Relaxed structures from a DFT study of these cases:
- a 2-atom Co cluster on bare wurtzite ZnO(10-10)
- a single Co adatom on bare wurtzite ZnO(10-10)
- a 3-atom Co cluster on bare wurtzite ZnO(10-10)
- a 4-atom Co cluster on bare wurtzite ZnO(10-10)
- a 5-atom Co cluster on bare wurtzite ZnO(10-10)
- a 6-atom Co cluster on bare wurtzite ZnO(10-10)

They can include metastable forms and reference structures, such as a clean host or a free molecule. Learned potentials proposed many of the starting structures, and made any amorphous part.

A slab (Co2O64Zn64, net moment 4 μB), relaxed in r2SCAN+rVV10 with the first 64 atoms held:
130
Lattice="12.9027 0 0 0 10.3924 0 0 0 27.8" pbc="T T F"
O 1.607 1.972 2
O 4.833 1.972 2
O 8.059 1.972 2
O 11.284 1.972 2
O 1.607 7.168 2
O 4.833 7.168 2
O 8.059 7.168 2
O 11.284 7.168 2
Zn 1.607 0.163 2.344
Zn 4.833 0.163 2.344
Zn 8.059 0.163 2.344
Zn 11.284 0.163 2.344
Zn 1.607 5.359 2.344
Zn 4.833 5.359 2.344
Zn 8.059 5.359 2.344
Zn 11.284 5.359 2.344
Zn 3.22 2.578 2.815
Zn 6.446 2.578 2.815
Zn 9.671 2.578 2.815
Zn 12.897 2.578 2.815
Zn 3.22 7.774 2.815
Zn 6.446 7.774 2.815
Zn 9.671 7.774 2.815
Zn 12.897 7.774 2.815
O 3.22 4.541 2.964
O 6.446 4.541 2.964
O 9.671 4.541 2.964
O 12.897 4.541 2.964
O 3.22 9.737 2.964
O 6.446 9.737 2.964
O 9.671 9.737 2.964
O 12.897 9.737 2.964
O 3.22 1.941 4.765
O 6.446 1.941 4.765
O 9.671 1.941 4.765
O 12.897 1.941 4.765
O 3.22 7.137 4.765
O 6.446 7.137 4.765
O 9.671 7.137 4.765
O 12.897 7.137 4.765
Zn 3.22 5.179 4.878
Zn 6.446 5.179 4.878
Zn 9.671 5.179 4.878
Zn 12.897 5.179 4.878
Zn 3.22 10.376 4.878
Zn 6.446 10.376 4.878
Zn 9.671 10.376 4.878
Zn 12.897 10.376 4.878
Zn 1.607 2.556 5.675
Zn 4.833 2.556 5.675
Zn 8.059 2.556 5.675
Zn 11.284 2.556 5.675
Zn 1.607 7.752 5.675
Zn 4.833 7.752 5.675
Zn 8.059 7.752 5.675
Zn 11.284 7.752 5.675
O 1.607 4.53 5.758
O 4.833 4.53 5.758
O 8.059 4.53 5.758
O 11.284 4.53 5.758
O 1.607 9.726 5.758
O 4.833 9.726 5.758
O 8.059 9.726 5.758
O 11.284 9.726 5.758
O 1.606 7.126 7.541
O 4.835 7.126 7.541
O 1.592 1.943 7.559
O 4.849 1.943 7.559
O 8.062 1.932 7.561
O 11.28 1.931 7.561
Zn 1.605 5.169 7.623
Zn 4.835 5.169 7.623
Zn 8.054 5.168 7.643
Zn 11.289 5.168 7.643
O 8.033 7.137 7.58
O 11.31 7.137 7.581
Zn 8.064 10.338 7.644
Zn 11.279 10.338 7.644
Zn 1.581 10.355 7.63
Zn 4.859 10.355 7.63
Zn 3.22 2.51 8.441
Zn 9.672 2.59 8.438
Zn 3.22 7.852 8.409
Zn 6.457 2.567 8.451
Zn 12.886 2.566 8.451
O 3.22 4.481 8.533
Zn 0.042 7.775 8.514
Zn 6.399 7.776 8.513
Zn 9.672 7.756 8.453
O 6.453 9.738 8.549
O 9.672 9.719 8.549
O 12.891 9.738 8.549
O 3.22 9.805 8.505
O 0.009 4.532 8.574
O 6.43 4.533 8.575
O 9.671 4.55 8.566
O 3.221 7.174 10.203
O 9.672 1.931 10.346
Zn 3.219 5.259 10.31
O 3.221 1.911 10.379
O 6.442 1.915 10.368
O 12.9 1.912 10.367
O 9.671 7.134 10.384
O 0.048 7.153 10.411
O 6.394 7.154 10.41
Zn 6.497 5.218 10.461
Zn 9.671 5.171 10.529
Zn 12.844 5.217 10.46
Zn 0.029 10.294 10.511
Zn 3.22 10.257 10.482
Zn 6.411 10.297 10.51
Zn 9.672 10.35 10.491
Zn 1.604 2.667 10.994
Zn 4.835 2.672 10.995
Zn 8.061 2.724 10.979
Zn 11.283 2.723 10.979
Zn 11.312 7.949 10.982
Zn 8.031 7.951 10.981
O 8.046 4.536 11.335
O 11.296 4.536 11.334
O 1.62 9.677 11.305
O 4.821 9.68 11.304
O 8.059 9.768 11.313
O 11.284 9.766 11.314
O 1.603 4.524 11.364
O 4.835 4.528 11.368
Zn 1.733 7.797 11.42
Zn 4.71 7.8 11.414
Co 2.163 5.708 12.715
Co 4.267 5.713 12.715

A slab (Co2O64Zn64, net moment 4 μB), relaxed in r2SCAN+rVV10 with the first 64 atoms held:
130
Lattice="12.9027 0 0 0 10.3924 0 0 0 27.8" pbc="T T F"
O 1.607 1.972 2
O 4.833 1.972 2
O 8.059 1.972 2
O 11.284 1.972 2
O 1.607 7.168 2
O 4.833 7.168 2
O 8.059 7.168 2
O 11.284 7.168 2
Zn 1.607 0.163 2.344
Zn 4.833 0.163 2.344
Zn 8.059 0.163 2.344
Zn 11.284 0.163 2.344
Zn 1.607 5.359 2.344
Zn 4.833 5.359 2.344
Zn 8.059 5.359 2.344
Zn 11.284 5.359 2.344
Zn 3.22 2.578 2.815
Zn 6.446 2.578 2.815
Zn 9.671 2.578 2.815
Zn 12.897 2.578 2.815
Zn 3.22 7.774 2.815
Zn 6.446 7.774 2.815
Zn 9.671 7.774 2.815
Zn 12.897 7.774 2.815
O 3.22 4.541 2.964
O 6.446 4.541 2.964
O 9.671 4.541 2.964
O 12.897 4.541 2.964
O 3.22 9.737 2.964
O 6.446 9.737 2.964
O 9.671 9.737 2.964
O 12.897 9.737 2.964
O 3.22 1.941 4.765
O 6.446 1.941 4.765
O 9.671 1.941 4.765
O 12.897 1.941 4.765
O 3.22 7.137 4.765
O 6.446 7.137 4.765
O 9.671 7.137 4.765
O 12.897 7.137 4.765
Zn 3.22 5.179 4.878
Zn 6.446 5.179 4.878
Zn 9.671 5.179 4.878
Zn 12.897 5.179 4.878
Zn 3.22 10.376 4.878
Zn 6.446 10.376 4.878
Zn 9.671 10.376 4.878
Zn 12.897 10.376 4.878
Zn 1.607 2.556 5.675
Zn 4.833 2.556 5.675
Zn 8.059 2.556 5.675
Zn 11.284 2.556 5.675
Zn 1.607 7.752 5.675
Zn 4.833 7.752 5.675
Zn 8.059 7.752 5.675
Zn 11.284 7.752 5.675
O 1.607 4.53 5.758
O 4.833 4.53 5.758
O 8.059 4.53 5.758
O 11.284 4.53 5.758
O 1.607 9.726 5.758
O 4.833 9.726 5.758
O 8.059 9.726 5.758
O 11.284 9.726 5.758
O 8.033 1.937 7.531
O 11.31 1.937 7.531
O 1.59 1.935 7.574
O 4.85 1.935 7.574
Zn 8.01 5.161 7.62
Zn 11.333 5.161 7.62
O 1.597 7.125 7.576
O 4.843 7.125 7.576
O 8.029 7.128 7.554
O 11.314 7.128 7.554
Zn 8.022 10.368 7.612
Zn 11.321 10.368 7.612
Zn 1.597 5.141 7.663
Zn 4.843 5.141 7.663
Zn 1.59 10.349 7.659
Zn 4.85 10.349 7.659
Zn 9.671 2.65 8.343
Zn 3.22 2.556 8.449
Zn 9.671 7.696 8.41
Zn 3.22 7.781 8.438
O 9.671 9.653 8.396
Zn 6.468 2.587 8.489
Zn 12.874 2.586 8.489
O 9.671 4.606 8.479
Zn 6.447 7.765 8.488
Zn 12.896 7.765 8.488
O 3.22 4.522 8.56
O 6.457 4.551 8.619
O 12.886 4.551 8.619
O 3.22 9.741 8.56
O 6.465 9.731 8.611
O 12.877 9.731 8.611
O 9.672 1.916 10.105
Zn 9.671 10.374 10.17
O 3.22 1.937 10.385
O 6.452 1.957 10.384
O 12.89 1.957 10.385
Zn 9.671 5.179 10.363
O 3.22 7.135 10.357
O 6.522 7.128 10.424
O 12.82 7.128 10.424
O 9.671 7.173 10.362
Zn 3.22 5.166 10.504
Zn 3.22 10.352 10.524
Zn 6.476 0 10.56
Zn 12.866 0 10.56
Zn 6.557 5.128 10.597
Zn 12.786 5.127 10.597
Zn 1.605 2.777 10.981
Zn 4.835 2.778 10.981
Zn 1.585 7.909 10.972
Zn 4.855 7.909 10.972
Zn 8.089 8.046 11.024
Zn 11.254 8.046 11.024
Zn 8.094 2.498 11.251
Zn 11.25 2.498 11.254
O 1.578 4.595 11.315
O 4.862 4.595 11.314
O 1.584 9.728 11.31
O 4.856 9.727 11.31
O 8.193 4.485 11.418
O 11.15 4.485 11.418
O 8.19 9.881 11.398
O 11.153 9.88 11.398
Co 9.671 1 12.479
Co 9.669 3.568 12.666

A slab (Co2O64Zn64, net moment 4 μB), relaxed in r2SCAN+rVV10 with the first 64 atoms held:
130
Lattice="12.9027 0 0 0 10.3924 0 0 0 27.8" pbc="T T F"
O 1.607 1.972 2
O 4.833 1.972 2
O 8.059 1.972 2
O 11.284 1.972 2
O 1.607 7.168 2
O 4.833 7.168 2
O 8.059 7.168 2
O 11.284 7.168 2
Zn 1.607 0.163 2.344
Zn 4.833 0.163 2.344
Zn 8.059 0.163 2.344
Zn 11.284 0.163 2.344
Zn 1.607 5.359 2.344
Zn 4.833 5.359 2.344
Zn 8.059 5.359 2.344
Zn 11.284 5.359 2.344
Zn 3.22 2.578 2.815
Zn 6.446 2.578 2.815
Zn 9.671 2.578 2.815
Zn 12.897 2.578 2.815
Zn 3.22 7.774 2.815
Zn 6.446 7.774 2.815
Zn 9.671 7.774 2.815
Zn 12.897 7.774 2.815
O 3.22 4.541 2.964
O 6.446 4.541 2.964
O 9.671 4.541 2.964
O 12.897 4.541 2.964
O 3.22 9.737 2.964
O 6.446 9.737 2.964
O 9.671 9.737 2.964
O 12.897 9.737 2.964
O 3.22 1.941 4.765
O 6.446 1.941 4.765
O 9.671 1.941 4.765
O 12.897 1.941 4.765
O 3.22 7.137 4.765
O 6.446 7.137 4.765
O 9.671 7.137 4.765
O 12.897 7.137 4.765
Zn 3.22 5.179 4.878
Zn 6.446 5.179 4.878
Zn 9.671 5.179 4.878
Zn 12.897 5.179 4.878
Zn 3.22 10.376 4.878
Zn 6.446 10.376 4.878
Zn 9.671 10.376 4.878
Zn 12.897 10.376 4.878
Zn 1.607 2.556 5.675
Zn 4.833 2.556 5.675
Zn 8.059 2.556 5.675
Zn 11.284 2.556 5.675
Zn 1.607 7.752 5.675
Zn 4.833 7.752 5.675
Zn 8.059 7.752 5.675
Zn 11.284 7.752 5.675
O 1.607 4.53 5.758
O 4.833 4.53 5.758
O 8.059 4.53 5.758
O 11.284 4.53 5.758
O 1.607 9.726 5.758
O 4.833 9.726 5.758
O 8.059 9.726 5.758
O 11.284 9.726 5.758
O 4.833 7.132 7.54
O 11.284 1.921 7.587
O 1.623 1.953 7.579
O 4.833 1.952 7.567
O 8.043 1.953 7.579
Zn 1.59 5.163 7.637
Zn 4.833 5.166 7.621
Zn 8.076 5.163 7.637
Zn 11.284 5.163 7.639
O 1.595 7.144 7.578
O 8.07 7.144 7.578
O 11.284 7.155 7.592
Zn 1.551 10.379 7.593
Zn 4.833 10.388 7.571
Zn 8.115 10.379 7.593
Zn 11.284 10.337 7.68
Zn 3.247 2.679 8.449
Zn 6.419 2.679 8.449
O 3.211 9.678 8.428
O 6.455 9.678 8.427
Zn 0 2.573 8.472
Zn 9.666 2.573 8.472
Zn 3.238 7.687 8.477
Zn 6.427 7.686 8.477
Zn 0.001 7.798 8.471
Zn 9.665 7.798 8.471
O 9.677 4.538 8.569
O 12.891 4.538 8.569
O 3.219 4.62 8.567
O 6.447 4.621 8.567
O 0.019 9.767 8.661
O 9.647 9.767 8.661
Zn 3.111 0.094 10.117
Zn 6.556 0.094 10.116
O 3.196 1.986 10.309
O 6.47 1.986 10.309
O 0.035 1.937 10.426
O 9.63 1.937 10.426
O 0.02 7.202 10.415
O 3.356 7.178 10.41
O 6.31 7.179 10.41
O 9.646 7.202 10.415
Zn 3.339 5.168 10.55
Zn 6.327 5.168 10.55
Zn 9.669 5.21 10.495
Zn 12.899 5.21 10.495
Zn 0.04 10.375 10.614
Zn 9.626 10.375 10.614
Zn 11.284 2.755 10.978
Zn 1.637 2.868 10.973
Zn 8.029 2.869 10.973
Zn 1.695 7.854 11.028
Zn 7.971 7.854 11.028
Zn 11.284 7.975 11.024
Zn 4.832 8.256 11.191
O 4.833 4.315 11.344
O 11.284 4.577 11.291
O 1.637 4.677 11.314
O 8.029 4.678 11.313
O 11.284 9.794 11.395
Zn 4.833 2.429 11.47
O 1.8 9.715 11.491
O 7.867 9.715 11.49
Co 3.523 10.053 12.349
Co 6.144 10.054 12.348
O 4.833 0.876 12.715

A slab (Co2O64Zn64, net moment 4 μB), relaxed in PBEsol with the first 64 atoms held:
130
Lattice="12.9027 0 0 0 10.3924 0 0 0 27.8" pbc="T T F"
O 1.607 1.972 2
O 4.833 1.972 2
O 8.059 1.972 2
O 11.284 1.972 2
O 1.607 7.168 2
O 4.833 7.168 2
O 8.059 7.168 2
O 11.284 7.168 2
Zn 1.607 0.163 2.344
Zn 4.833 0.163 2.344
Zn 8.059 0.163 2.344
Zn 11.284 0.163 2.344
Zn 1.607 5.359 2.344
Zn 4.833 5.359 2.344
Zn 8.059 5.359 2.344
Zn 11.284 5.359 2.344
Zn 3.22 2.578 2.815
Zn 6.446 2.578 2.815
Zn 9.671 2.578 2.815
Zn 12.897 2.578 2.815
Zn 3.22 7.774 2.815
Zn 6.446 7.774 2.815
Zn 9.671 7.774 2.815
Zn 12.897 7.774 2.815
O 3.22 4.541 2.964
O 6.446 4.541 2.964
O 9.671 4.541 2.964
O 12.897 4.541 2.964
O 3.22 9.737 2.964
O 6.446 9.737 2.964
O 9.671 9.737 2.964
O 12.897 9.737 2.964
O 3.22 1.941 4.765
O 6.446 1.941 4.765
O 9.671 1.941 4.765
O 12.897 1.941 4.765
O 3.22 7.137 4.765
O 6.446 7.137 4.765
O 9.671 7.137 4.765
O 12.897 7.137 4.765
Zn 3.22 5.179 4.878
Zn 6.446 5.179 4.878
Zn 9.671 5.179 4.878
Zn 12.897 5.179 4.878
Zn 3.22 10.376 4.878
Zn 6.446 10.376 4.878
Zn 9.671 10.376 4.878
Zn 12.897 10.376 4.878
Zn 1.607 2.556 5.675
Zn 4.833 2.556 5.675
Zn 8.059 2.556 5.675
Zn 11.284 2.556 5.675
Zn 1.607 7.752 5.675
Zn 4.833 7.752 5.675
Zn 8.059 7.752 5.675
Zn 11.284 7.752 5.675
O 1.607 4.53 5.758
O 4.833 4.53 5.758
O 8.059 4.53 5.758
O 11.284 4.53 5.758
O 1.607 9.726 5.758
O 4.833 9.726 5.758
O 8.059 9.726 5.758
O 11.284 9.726 5.758
O 1.603 7.127 7.544
O 4.837 7.127 7.544
O 1.594 1.944 7.565
O 4.846 1.944 7.565
O 8.06 1.931 7.566
O 11.282 1.931 7.566
Zn 1.604 5.168 7.629
Zn 4.835 5.168 7.629
Zn 8.055 5.165 7.648
Zn 11.288 5.165 7.648
O 8.035 7.135 7.582
O 11.308 7.135 7.582
Zn 8.062 10.337 7.649
Zn 11.28 10.337 7.649
Zn 1.582 10.355 7.635
Zn 4.858 10.355 7.635
Zn 9.671 2.587 8.447
Zn 3.22 7.857 8.405
Zn 3.22 2.511 8.458
Zn 6.455 2.565 8.464
Zn 12.887 2.564 8.464
O 3.22 4.485 8.548
Zn 0.037 7.776 8.517
Zn 6.403 7.776 8.517
Zn 9.671 7.756 8.46
O 3.22 9.81 8.522
O 0.01 4.532 8.586
O 6.43 4.532 8.587
O 9.671 4.548 8.577
O 6.451 9.741 8.563
O 9.671 9.72 8.561
O 12.892 9.74 8.563
O 3.22 7.187 10.201
Zn 3.219 5.274 10.323
O 0.002 1.908 10.388
O 3.22 1.904 10.403
O 6.438 1.909 10.388
O 9.671 1.926 10.36
O 9.671 7.128 10.394
O 0.038 7.151 10.417
O 6.403 7.151 10.417
Zn 6.507 5.218 10.476
Zn 9.671 5.167 10.545
Zn 12.835 5.218 10.476
Zn 3.22 10.246 10.507
Zn 0.033 10.288 10.533
Zn 6.408 10.289 10.532
Zn 9.672 10.347 10.51
Zn 1.606 2.678 11.007
Zn 4.834 2.68 11.008
Zn 8.06 2.734 10.976
Zn 11.283 2.734 10.976
Zn 8.036 7.964 10.975
Zn 11.307 7.963 10.975
O 1.619 9.67 11.338
O 4.821 9.67 11.338
O 8.059 9.774 11.342
O 11.284 9.773 11.343
O 1.6 4.534 11.391
O 4.839 4.536 11.393
O 8.048 4.539 11.363
O 11.294 4.539 11.363
Zn 1.725 7.785 11.413
Zn 4.717 7.786 11.41
Co 2.17 5.722 12.695
Co 4.266 5.723 12.695

A slab (Co2O64Zn64, net moment 4 μB), relaxed in rev-vdW-DF2 with the first 64 atoms held:
130
Lattice="12.9027 0 0 0 10.3924 0 0 0 27.8" pbc="T T F"
O 1.607 1.972 2
O 4.833 1.972 2
O 8.059 1.972 2
O 11.284 1.972 2
O 1.607 7.168 2
O 4.833 7.168 2
O 8.059 7.168 2
O 11.284 7.168 2
Zn 1.607 0.163 2.344
Zn 4.833 0.163 2.344
Zn 8.059 0.163 2.344
Zn 11.284 0.163 2.344
Zn 1.607 5.359 2.344
Zn 4.833 5.359 2.344
Zn 8.059 5.359 2.344
Zn 11.284 5.359 2.344
Zn 3.22 2.578 2.815
Zn 6.446 2.578 2.815
Zn 9.671 2.578 2.815
Zn 12.897 2.578 2.815
Zn 3.22 7.774 2.815
Zn 6.446 7.774 2.815
Zn 9.671 7.774 2.815
Zn 12.897 7.774 2.815
O 3.22 4.541 2.964
O 6.446 4.541 2.964
O 9.671 4.541 2.964
O 12.897 4.541 2.964
O 3.22 9.737 2.964
O 6.446 9.737 2.964
O 9.671 9.737 2.964
O 12.897 9.737 2.964
O 3.22 1.941 4.765
O 6.446 1.941 4.765
O 9.671 1.941 4.765
O 12.897 1.941 4.765
O 3.22 7.137 4.765
O 6.446 7.137 4.765
O 9.671 7.137 4.765
O 12.897 7.137 4.765
Zn 3.22 5.179 4.878
Zn 6.446 5.179 4.878
Zn 9.671 5.179 4.878
Zn 12.897 5.179 4.878
Zn 3.22 10.376 4.878
Zn 6.446 10.376 4.878
Zn 9.671 10.376 4.878
Zn 12.897 10.376 4.878
Zn 1.607 2.556 5.675
Zn 4.833 2.556 5.675
Zn 8.059 2.556 5.675
Zn 11.284 2.556 5.675
Zn 1.607 7.752 5.675
Zn 4.833 7.752 5.675
Zn 8.059 7.752 5.675
Zn 11.284 7.752 5.675
O 1.607 4.53 5.758
O 4.833 4.53 5.758
O 8.059 4.53 5.758
O 11.284 4.53 5.758
O 1.607 9.726 5.758
O 4.833 9.726 5.758
O 8.059 9.726 5.758
O 11.284 9.726 5.758
O 1.594 1.944 7.585
O 4.846 1.944 7.585
O 8.061 1.933 7.588
O 11.281 1.933 7.588
O 1.606 7.13 7.569
O 4.834 7.13 7.569
O 8.035 7.138 7.605
O 11.308 7.138 7.605
Zn 1.604 5.159 7.652
Zn 4.836 5.159 7.652
Zn 8.056 5.157 7.672
Zn 11.286 5.157 7.672
Zn 1.584 10.344 7.659
Zn 4.856 10.344 7.659
Zn 8.063 10.329 7.673
Zn 11.28 10.329 7.673
Zn 3.22 2.5 8.512
Zn 6.454 2.552 8.519
Zn 9.671 2.575 8.506
Zn 12.888 2.552 8.519
Zn 9.671 7.745 8.519
Zn 3.22 7.833 8.485
O 0.009 4.532 8.641
O 3.22 4.486 8.598
O 6.431 4.532 8.641
O 9.671 4.55 8.639
Zn 0.037 7.763 8.575
Zn 6.403 7.763 8.575
O 6.451 9.741 8.621
O 9.671 9.723 8.62
O 12.892 9.741 8.621
O 3.22 9.803 8.581
O 3.22 7.181 10.307
O 9.671 1.928 10.435
Zn 3.219 5.256 10.397
O 0.001 1.91 10.459
O 3.22 1.904 10.471
O 6.439 1.911 10.459
Zn 6.503 5.202 10.548
Zn 12.84 5.202 10.548
O 0.043 7.148 10.493
O 6.398 7.148 10.492
O 9.671 7.128 10.47
Zn 9.671 5.156 10.628
Zn 3.22 10.236 10.579
Zn 0.031 10.28 10.606
Zn 6.409 10.281 10.606
Zn 9.672 10.336 10.586
Zn 1.607 2.653 11.149
Zn 4.833 2.654 11.149
Zn 8.06 2.711 11.124
Zn 11.283 2.711 11.124
Zn 8.032 7.942 11.122
Zn 11.311 7.941 11.122
O 1.613 4.532 11.498
O 4.827 4.534 11.498
O 8.043 4.537 11.48
O 11.299 4.537 11.48
Zn 4.723 7.781 11.548
O 1.619 9.678 11.453
O 4.821 9.678 11.453
O 8.059 9.771 11.459
O 11.284 9.77 11.459
Zn 1.718 7.78 11.55
Co 2.16 5.7 12.858
Co 4.277 5.701 12.858

A slab (Co3O64Zn64, net moment 6.7 μB), relaxed in r2SCAN+rVV10 with the first 64 atoms held:
131
Lattice="12.9027 0 0 0 10.3924 0 0 0 27.8" pbc="T T F"
O 1.607 1.972 2
O 4.833 1.972 2
O 8.059 1.972 2
O 11.284 1.972 2
O 1.607 7.168 2
O 4.833 7.168 2
O 8.059 7.168 2
O 11.284 7.168 2
Zn 1.607 0.163 2.344
Zn 4.833 0.163 2.344
Zn 8.059 0.163 2.344
Zn 11.284 0.163 2.344
Zn 1.607 5.359 2.344
Zn 4.833 5.359 2.344
Zn 8.059 5.359 2.344
Zn 11.284 5.359 2.344
Zn 3.22 2.578 2.815
Zn 6.446 2.578 2.815
Zn 9.671 2.578 2.815
Zn 12.897 2.578 2.815
Zn 3.22 7.774 2.815
Zn 6.446 7.774 2.815
Zn 9.671 7.774 2.815
Zn 12.897 7.774 2.815
O 3.22 4.541 2.964
O 6.446 4.541 2.964
O 9.671 4.541 2.964
O 12.897 4.541 2.964
O 3.22 9.737 2.964
O 6.446 9.737 2.964
O 9.671 9.737 2.964
O 12.897 9.737 2.964
O 3.22 1.941 4.765
O 6.446 1.941 4.765
O 9.671 1.941 4.765
O 12.897 1.941 4.765
O 3.22 7.137 4.765
O 6.446 7.137 4.765
O 9.671 7.137 4.765
O 12.897 7.137 4.765
Zn 3.22 5.179 4.878
Zn 6.446 5.179 4.878
Zn 9.671 5.179 4.878
Zn 12.897 5.179 4.878
Zn 3.22 10.376 4.878
Zn 6.446 10.376 4.878
Zn 9.671 10.376 4.878
Zn 12.897 10.376 4.878
Zn 1.607 2.556 5.675
Zn 4.833 2.556 5.675
Zn 8.059 2.556 5.675
Zn 11.284 2.556 5.675
Zn 1.607 7.752 5.675
Zn 4.833 7.752 5.675
Zn 8.059 7.752 5.675
Zn 11.284 7.752 5.675
O 1.607 4.53 5.758
O 4.833 4.53 5.758
O 8.059 4.53 5.758
O 11.284 4.53 5.758
O 1.607 9.726 5.758
O 4.833 9.726 5.758
O 8.059 9.726 5.758
O 11.284 9.726 5.758
O 1.627 7.119 7.549
O 8.041 7.118 7.545
O 1.601 1.935 7.577
O 4.833 1.924 7.569
O 8.058 1.937 7.575
O 11.287 1.944 7.567
Zn 1.606 5.146 7.637
Zn 4.833 5.149 7.645
Zn 8.054 5.147 7.632
Zn 11.288 5.163 7.62
O 4.843 7.124 7.574
O 11.29 7.133 7.551
Zn 4.834 10.336 7.648
Zn 1.612 10.353 7.642
Zn 8.043 10.357 7.634
Zn 11.29 10.371 7.617
Zn 9.657 7.827 8.347
Zn 3.223 2.579 8.447
Zn 0.014 7.822 8.363
Zn 6.439 2.581 8.451
Zn 9.674 2.553 8.455
Zn 12.894 2.555 8.467
Zn 3.229 7.762 8.451
Zn 6.452 7.763 8.468
O 3.213 4.54 8.578
O 6.453 4.542 8.581
O 9.688 4.516 8.554
O 12.879 4.521 8.574
O 3.213 9.726 8.574
O 6.454 9.728 8.58
O 9.684 9.78 8.573
O 12.879 9.775 8.597
O 0.073 7.144 10.234
O 9.619 7.144 10.203
O 3.215 1.93 10.37
O 6.452 1.925 10.373
O 9.717 1.969 10.42
O 12.837 1.962 10.432
Zn 0.069 5.199 10.433
Zn 9.583 5.203 10.395
O 3.227 7.13 10.381
O 6.477 7.139 10.4
Zn 3.215 5.164 10.522
Zn 6.447 5.173 10.524
Zn 6.459 10.349 10.52
Zn 3.216 10.357 10.513
Zn 9.679 10.38 10.48
Zn 12.867 10.371 10.524
Zn 11.303 7.708 10.94
Zn 1.609 2.73 10.998
Zn 4.833 2.745 10.985
Zn 8.05 2.741 10.995
Zn 4.847 7.942 10.992
Zn 1.626 7.985 10.974
Zn 8.095 7.963 11.024
Zn 11.277 2.86 11.052
O 4.833 4.555 11.34
O 4.834 9.757 11.335
O 1.587 4.547 11.362
O 8.079 4.558 11.358
O 1.576 9.789 11.362
O 8.098 9.78 11.376
O 11.269 4.728 11.457
O 11.257 9.674 11.46
Co 11.098 6.055 12.815
Co 10.927 8.696 13.055
Co 10.084 7.22 14.391

A slab (Co3O64Zn64, net moment 6.8 μB), relaxed in r2SCAN+rVV10 with the first 64 atoms held:
131
Lattice="12.9027 0 0 0 10.3924 0 0 0 27.8" pbc="T T F"
O 1.607 1.972 2
O 4.833 1.972 2
O 8.059 1.972 2
O 11.284 1.972 2
O 1.607 7.168 2
O 4.833 7.168 2
O 8.059 7.168 2
O 11.284 7.168 2
Zn 1.607 0.163 2.344
Zn 4.833 0.163 2.344
Zn 8.059 0.163 2.344
Zn 11.284 0.163 2.344
Zn 1.607 5.359 2.344
Zn 4.833 5.359 2.344
Zn 8.059 5.359 2.344
Zn 11.284 5.359 2.344
Zn 3.22 2.578 2.815
Zn 6.446 2.578 2.815
Zn 9.671 2.578 2.815
Zn 12.897 2.578 2.815
Zn 3.22 7.774 2.815
Zn 6.446 7.774 2.815
Zn 9.671 7.774 2.815
Zn 12.897 7.774 2.815
O 3.22 4.541 2.964
O 6.446 4.541 2.964
O 9.671 4.541 2.964
O 12.897 4.541 2.964
O 3.22 9.737 2.964
O 6.446 9.737 2.964
O 9.671 9.737 2.964
O 12.897 9.737 2.964
O 3.22 1.941 4.765
O 6.446 1.941 4.765
O 9.671 1.941 4.765
O 12.897 1.941 4.765
O 3.22 7.137 4.765
O 6.446 7.137 4.765
O 9.671 7.137 4.765
O 12.897 7.137 4.765
Zn 3.22 5.179 4.878
Zn 6.446 5.179 4.878
Zn 9.671 5.179 4.878
Zn 12.897 5.179 4.878
Zn 3.22 10.376 4.878
Zn 6.446 10.376 4.878
Zn 9.671 10.376 4.878
Zn 12.897 10.376 4.878
Zn 1.607 2.556 5.675
Zn 4.833 2.556 5.675
Zn 8.059 2.556 5.675
Zn 11.284 2.556 5.675
Zn 1.607 7.752 5.675
Zn 4.833 7.752 5.675
Zn 8.059 7.752 5.675
Zn 11.284 7.752 5.675
O 1.607 4.53 5.758
O 4.833 4.53 5.758
O 8.059 4.53 5.758
O 11.284 4.53 5.758
O 1.607 9.726 5.758
O 4.833 9.726 5.758
O 8.059 9.726 5.758
O 11.284 9.726 5.758
O 1.625 7.119 7.548
O 8.043 7.119 7.546
O 1.603 1.935 7.577
O 4.833 1.924 7.569
O 8.06 1.936 7.575
O 11.286 1.944 7.567
Zn 1.606 5.146 7.636
Zn 4.833 5.148 7.646
Zn 8.056 5.147 7.633
Zn 11.286 5.162 7.62
O 4.839 7.123 7.571
O 11.288 7.132 7.551
Zn 4.833 10.337 7.648
Zn 1.613 10.353 7.641
Zn 8.047 10.355 7.636
Zn 11.287 10.37 7.618
Zn 3.224 2.58 8.448
Zn 0.011 7.823 8.361
Zn 9.658 7.826 8.354
Zn 6.441 2.58 8.45
Zn 9.674 2.553 8.458
Zn 12.894 2.554 8.465
Zn 3.227 7.762 8.451
Zn 6.449 7.764 8.46
O 3.212 4.54 8.578
O 6.453 4.541 8.58
O 9.688 4.517 8.559
O 12.879 4.519 8.571
O 3.213 9.726 8.574
O 6.454 9.728 8.579
O 9.685 9.778 8.58
O 12.88 9.776 8.594
O 0.068 7.145 10.229
O 9.616 7.144 10.213
O 3.215 1.931 10.37
O 6.454 1.927 10.373
O 9.72 1.967 10.423
O 12.842 1.963 10.43
Zn 0.071 5.201 10.425
Zn 9.59 5.203 10.406
O 3.222 7.131 10.38
O 6.467 7.137 10.391
Zn 3.216 5.165 10.523
Zn 6.448 5.171 10.524
Zn 3.215 10.357 10.512
Zn 6.459 10.352 10.519
Zn 9.686 10.378 10.494
Zn 12.871 10.371 10.518
Zn 1.61 2.733 10.999
Zn 4.835 2.744 10.985
Zn 8.053 2.742 10.997
Zn 11.296 7.706 10.951
Zn 4.842 7.946 10.988
Zn 1.62 7.983 10.974
Zn 8.08 7.97 11.001
Zn 11.281 2.859 11.05
O 4.833 4.555 11.338
O 4.834 9.759 11.334
O 1.587 4.551 11.363
O 8.08 4.559 11.359
O 1.577 9.787 11.363
O 8.096 9.781 11.373
O 11.276 4.726 11.459
O 11.268 9.675 11.464
Co 11.203 6.048 12.835
Co 11.089 8.697 13.085
Co 10.514 7.231 14.562
